crystal & symmetry & system & method & result \\
\hline
WTe$_{2}$ & Pmn2$_{1}$ & - & r2SCAN+rVV10 & phonon free energy at 50 K 25 meV per atom; phonon free energy at 100 K 20 meV per atom; phonon free energy at 200 K -3 meV per atom; phonon free energy at 298 K -37 meV per atom; phonon free energy at 600 K -185 meV per atom; phonon free energy at 1000 K -441 meV per atom \\
Hf$_{2}$C & Fd$\bar{3}$m & - & r2SCAN meta-GGA & relative increase in electrical resistivity with temperature at 300 K 0.40 % per K; resistivity ρ at T = 77 K 4.4 uOhm cm; 300 K resistivity of a 8 nm line along the most conductive of the three axes 55 uOhm cm; current-weighted electron mean free path at 300 K 11 nm; Drude lifetime τ$_{D}$ at T = 300 K 20 fs; electronic thermal conductivity κ$_{e}$ at 300 K estimated using the Wiedemann-Franz law 24 W/(m·K) \\
SrYAgTe$_{2}$S & Cmcm & absolute temperature 600 K & r2SCAN+rVV10 & cubic force at classical thermal amplitudes (% of harmonic) 29; percent 4-phonon contribution to τ⁻¹ of heat-carrying phonons 15; 100 × κ$_{C}$/(κ$_{P}$ + κ$_{C}$) 18 \\
BaP$_{8}$ & P$\bar{1}$ & valence-band holes & HSE06 with spin–orbit coupling & thermoelectric power at 600 K and a carrier density of 1e+18 cm⁻³ 630 uV/K; thermoelectric power at 600 K and a carrier density of 1e+19 cm⁻³ 433 uV/K; thermoelectric power at 600 K and a carrier density of 1e+20 cm⁻³ 238 uV/K; thermoelectric power at 600 K and a carrier density of 1e+21 cm⁻³ 62 uV/K \\